Simulation summary

Q: What does mBEEF give for tetragonal ordered SnS0.2Se0.6Te0.2 (I4mm) (remark: doubtful: the gap is so narrow that the bands may be inverted)?
A: The effective mass of electrons is 0.19 m_0.

Task: estimate the r²SCAN result for K3TeO3F3 (R3).
Answer: effective mass of electrons 0.77 m_0

Task: estimate the optB88-vdW result for orthorhombic C4H4I2ZnN2 (Imma).
Answer: effective mass of electrons 1.56 m_0

Task: estimate the r²SCAN result for tetragonal ZnGaAlS4 (I-4) (P = 2 GPa) (remark: doubtful).
Answer: effective mass of electrons 0.45 m_0

Q: What does r²SCAN give for monoclinic ordered Rb0.5Na0.5AgSe (C2/m)?
A: The effective mass of electrons is 0.52 m_0.

Q: What does TASK give for tetragonal ZnLi2SiTe4 (I-42m)?
A: The effective mass of electrons is 0.29 m_0.

Q: What does GGA-PBEsol give for Sb2SeO6 (Ccce)?
A: The effective mass of electrons is 0.53 m_0.

Task: estimate the GLLB-SC result for S (P21/c) (at 8 GPa) (remark: doubtful).
Answer: effective mass of electrons 0.85 m_0

Q: What does TASK give for C2H6N10O2 (P-1) (+2% biaxial strain in the (001) plane, other dimensions held) (remark: doubtful)?
A: The effective mass of electrons is 5.87 m_0.

Q: What does GGA-PBEsol give for Ag2TlNbO4 (I-42m)?
A: The effective mass of electrons is 0.63 m_0.

Task: estimate the MVS result for Ruddlesden-Popper Sr2SnO4 (I4/mmm) (at 6 GPa).
Answer: effective mass of electrons 0.38 m_0

Q: What does SCAN give for monoclinic LiSeAsS (Cm) (+0.5% isotropic strain within the (100) plane) (remark: doubtful)?
A: The effective mass of electrons is 0.12 m_0.